First-principles data

Hg2P3 (C2/m) by GGA-PBEsol → mean distance d$_{avg}$ of the 2 nearest atoms from the Hg site 2.644 angstrom
InHgO (Cmme), under 9 GPa pressure by GGA-PBEsol (remark: doubtful) → mean distance d$_{avg}$ of the 2 nearest atoms from the Hg site 2.165 angstrom